Calculated properties

Calculations on a neutral Bi-on-Na antisite in NaBiH6 (space group R-3) (under -1.5% of biaxial strain in the (0001) plane, 32-atom cell, from the pure elements) with PET-MAD-S 1.6 (machine-learned potential) yield a defect formation energy of 0.99 eV.
With DFT (PBEsol), we obtain for a neutral Te-on-Sb antisite in a sheet of ScSbSeTe2 (supercell size: 35 atoms, reference: pure elements) a defect formation energy of 1.28 eV.
Calculations on a neutral vacancy on the O sublattice (next to 1 Cd, 1 Mg and 2 Zn) in Mg2CdZnO4 (space group Pm, No. 6) (supercell size: 32 atoms, reference: pure elements) with MACE-MPA-0 (machine-learned potential) yield a defect formation energy of 3.87 eV.
Calculations on a neutral vacancy on the Ga sublattice in GaAlBAs3 (space group P3m1, No. 156) (supercell size: 24 atoms, reference: pure elements) with optB88-vdW (remark: doubtful: it includes the strain energy of another functional's geometry) yield a defect formation energy of 2.25 eV.
With PET-OMat-S (machine-learned potential), we obtain for a neutral vacancy on the La sublattice in LaAlH6 (space group R-3m, No. 166) (supercell size: 64 atoms, reference: pure elements) a defect formation energy of 8.56 eV.
Calculations on a neutral vacancy on the Pb sublattice (6-fold site) in Pb3ZrTi2O9 (space group Pm, No. 6) (supercell size: 30 atoms, reference: pure elements) with PET-OMAD-S (machine-learned potential) yield a defect formation energy of 3.87 eV.
Calculations on neutral interstitial He in Ba2SrP2O8 (space group R-3m, No. 166) (supercell size: 26 atoms, reference: pure elements) with DFT (PBEsol) yield a defect formation energy of 1.08 eV.
With MACE-MPA-0 (machine-learned potential), we obtain for a neutral Pt interstitial in Pt10Tl2AsP (space group Pmmm, No. 47) (supercell size: 28 atoms, reference: pure elements) a defect formation energy of 2.35 eV.
With r2SCAN meta-GGA, we obtain for neutral interstitial O in NbWMoSi6 (space group Fmm2, No. 42) (supercell size: 27 atoms, reference: pure elements) a defect formation energy of 0.98 eV.
With r²SCAN+D3(BJ), we obtain for a neutral vacancy on the Zn sublattice (next to 2 S and 2 Se) in ordered ZnS0.75Se0.25 (space group Amm2, No. 38) (supercell size: 48 atoms, reference: pure elements) (remark: doubtful) a defect formation energy of 3.93 eV.
Calculations on a neutral vacancy on the C sublattice (site 4 of 6) in SnSi5C6 (space group P3m1, No. 156) (supercell size: 48 atoms, reference: pure elements) with PET-OMat-S+D3(BJ) (machine-learned potential) yield a defect formation energy of 3.35 eV.
With MS2, we obtain for a neutral Sb-on-P antisite in Al4PSbAs2 (space group I-4, No. 82) (supercell size: 32 atoms, reference: pure elements) (remark: doubtful: it includes the strain energy of another functional's geometry) a defect formation energy of 1.22 eV.
Calculations on a neutral vacancy on the Ge sublattice in Pb3C2Ge (space group P3m1, No. 156) (supercell size: 24 atoms, reference: pure elements) with rSCAN (remark: doubtful: it includes the strain energy of another functional's geometry) yield a defect formation energy of -1.27 eV.
Calculations on a neutral vacancy on the Al sublattice (site 1 of 5) in CuAl7 (space group P2/m, No. 10) (Cu-rich limit, 32-atom supercell) with r2SCAN meta-GGA (remark: doubtful) yield a defect formation energy of 0.72 eV.
Calculations on a neutral Ta-on-Ti antisite in TiTaNbC3 (space group Cm, No. 8) (24-atom supercell at +0.75% equibiaxial strain parallel to (10-10), pure elements as reservoirs) with r2SCAN meta-GGA yield a defect formation energy of 0.65 eV.
With DFT (PBE), we obtain for a neutral Si interstitial in CoNiSi4 (space group P-1) (36-atom cell, from the pure elements) (remark: doubtful: it includes the strain energy of another functional's geometry) a defect formation energy of 4.20 eV.